First-principles data

HSE06 on r2SCAN geometries run on amorphous InGaZnO4 of low density (5.24 g/cm³), O atom (of those within 4 Å) whose 1s level changes most at an O vacancy (charge +2) (remark: such values missed their lab check; a learned potential made the glass; some sites aren't minima in HSE06; most sites include a lasting rearrangement of the glass) finished: mean absolute ¹⁷O NQCC (C_Q) for the 4 sites with a first coordination shell of 2 In and 1 Zn = 4.90 MHz